Calculated properties

unpassivated germanium (100) in the p(2×2) tilted-dimer structure, N atom (in F2N; bonded to 2 F, and to Ge of the surface) of reacted NF3 (split into F2N (on Ge) and F (on Ge)), adsorbed at a surface density of 0.78 × 10¹⁴ per cm²
functional: r²SCAN+rVV10
remark: other products may be lower
length of the shortest nitrogen–fluorine bond: 1.41 Å
d_max(N–F): 1.43 Å
distance from adsorbate N to the bonded surface Ge atom: 1.98 Å
vertical distance above the highest heavy atom of the adsorbate-free surface: 1.3 Å